First-principles data

PBEsol run on half-Heusler NiMnSb, neutral missing antimony atom (VSb), 24-atom simulation cell finished: density of states N(E) averaged over approximately EF ± 0.4 eV = 0.412 states/eV per atom, spin polarization P close to the Fermi level = 32.16 %, total spin magnetic moment of the cell = 31.86 μB, maximum atom-resolved spin moment = 3.636 μB
HSE06 run on RbNaCdO2, (001) thin film, approximately 7 Å thick, indexed in the ordered unit cell, with Tl on the outermost Rb sites finished: electron affinity (EA) = 1.96 eV
r2SCAN+D3(BJ)-ATM run on hexagonal MgV4GaC2 (space group P-6m2), (11-20) slab, 7.3-Å-thick slab finished: surface energy σ = 2.91 J/m²
LDA run on rhombohedral potassium tribromide (space group R-3m), substitutional tellurium impurity at the bromine site (TeBr) (2-fold site), 1 out of 24 finished: total spin magnetic moment of the cell = 1 μB, maximum atom-resolved spin moment = 0.904 μB
HSE06 run on tetragonal In2GeS (space group I-42d) finished: a = 6.014 Å, length of lattice vector c = 12.33 Å, volumetric mass density = 4.981 g/cm³, mean nearest-neighbor separation = 2.613 Å, minimum nearest-neighbour distance = 2.600 Å
PBEsol run on rhombohedral CuGePSe (space group R3m), (11-20) slab, 5.8-Å-thick slab finished: surface energy σ = 0.61 J/m²
PET-OMat-S (machine-learned potential) run on monoclinic Na2LaYTe2S2 (space group P2/m) finished: elastic Debye temperature θD = 230.6 K
HSE06 run on cubic Ti6In2N (space group Fm-3m), (111) slab, 19.1-Å-thick slab finished: theoretical bandgap energy = 0.00 eV
LDA run on PdAu2Cu4Sn5 (space group P3m1) finished: density of states N(E) averaged over approximately EF ± 0.4 eV = 0.413 states/eV per atom
HSE06 run on Ru2RhAl3 (space group P4/mmm) finished: theoretical bandgap energy = 0.00 eV
HSE06 run on rhombohedral Ca3Pd2 (space group R-3) finished: density of states N(E) averaged over approximately EF ± 0.4 eV = 0.361 states/eV per atom
r2SCAN run on TaV2W3 (space group P4/mmm), Mo substituting for W (next to 8 V and 6 W), 1 in 12 finished: substitution energy = -0.07 eV
PBEsol run on tetragonal Sr2Ti2O5 (space group P4/mmm), neutral missing titanium atom (VTi), 36-atom supercell, elemental reference states finished: E_f = 3.43 eV
PBEsol run on tetragonal Pt2Sn (space group I4/mmm) finished: density of states N(E) averaged over approximately EF ± 0.4 eV = 0.362 states/eV per atom
r2SCAN run on tetragonal Mg5RhAg (space group P4/mmm), substitutional nickel impurity at the rhodium site (NiRh), 1 out of 4 finished: substitution energy = 1.22 eV
PBEsol run on Y3Al2 (space group P4/mbm), neutral Y vacancy (4-fold site), 30-atom cell finished: density of states N(E) averaged over approximately EF ± 0.4 eV = 1.185 states/eV per atom